{"compound": "Pb5Se4Te", "space_group": "R-3m, no. 166", "method": "OFR2", "remark": "doubtful", "conduction-band effective mass [mₑ]": 0.15}
{"compound": "AlFeB2O6", "space_group": "R-3, no. 148", "method": "LDA", "remark": "not the ground state; doubtful", "conduction-band effective mass [mₑ]": 6.11}